First-principles data

When TaNbVN3 (Pm) (+1.2% biaxial strain in the (100) plane) is calculated with r²SCAN, the V/N is 10.3 Å³ per atom.
When In2TiMoO6 (P4/mmm) is calculated with revPBE (remark: doubtful), the density of states N(E) averaged over approximately EF ± 0.2 eV is 0.476 states/eV per atom.
When BaPbNb₂O₆ (P4/mmm) is calculated with WC, the V/N is 13.5 Å³ per atom.
We ran MACE-MPA-0+D3(BJ) (machine-learned potential) on Ga₄Te₂SeS (Pm) and found that its GH is 20.48 GPa, its Young's modulus E in the Hill approximation is 51.40 GPa, its Hill-averaged Poisson ratio is 0.255, its longitudinal sound velocity vl (polycrystalline) is 3.485 km s⁻¹, its S-wave velocity of the polycrystalline material is 2.000 km s⁻¹ and its θD from elastic constants is 222.8 K.